crystal; system; theory; remark; net Bader charge of the aluminum atom in the ground state [e]; Bader charge on core-ionised Al, counting the hole's positive charge [e]
amorphous Al2O3 with 7.2 OH per nm²; "surface Al atom (bonded to 5 O, and to N of the adsorbate; 1.9 Å below the adsorbate-free surface's top heavy atom) beside intact adsorbed 1,2,4-triazole, coverage 0.90 per nm²"; r2SCAN on r2SCAN+rVV10 geometries; "one small patch, and a learned potential made the glass; the surface is metastable, as it has a lower form"; 2.52; 2.96